Simulation summary

ferroelectric LiNbO3 [#161] was studied in HSE06, where its net spin moment equals 0.00 μB/atom. ZnGa2SiSb4 [I-42m] was studied in r²SCAN+rVV10, where its net spin moment equals 0.00 μB/atom. Within r²SCAN, Rh2MnAl [#225] is found to have a net spin moment of 0.00 μB/atom. Pb3ZnO4 [#198] was studied in HSE06, where its net spin moment equals 0.00 μB/atom. Pd3Se4 [C2/m] was studied in r²SCAN+rVV10, where its net spin moment equals 0.00 μB/atom. Within r²SCAN+U, Fe3OF5 [#65] is found to have a net spin moment of 0.11 μB/atom. CsHgBSe3 [Cmcm] was studied in HSEsol, where its net spin moment equals 0.00 μB/atom. Within r²SCAN+U, Na6Cu3Ti2GeO12 [#7] (remark: the magnetic order is undecided) is found to have a net spin moment of 0.12 μB/atom. LaTe2S [Cmcm] was studied in PBEsol, where its net spin moment equals 0.00 μB/atom. CuRhSe2S2 [#14] was studied in r²SCAN, where its net spin moment equals 0.00 μB/atom. Mg7Cd3Se2S8 [#156] was studied in r²SCAN, where its net spin moment equals 0.00 μB/atom. La2Zn6Si3 [#189] was studied in r²SCAN, where its net spin moment equals 0.00 μB/atom. Within r²SCAN+rVV10, InIr2S4 [Fd-3m] is found to have a net spin moment of 0.00 μB/atom. Within r²SCAN, NaNi4O5 [#2] is found to have a net spin moment of 0.00 μB/atom. V4W5O25 [#82] was studied in r²SCAN+U, where its net spin moment equals 0.00 μB/atom. Mg2TaN2 [#166] was studied in r²SCAN+rVV10, where its net spin moment equals 0.00 μB/atom.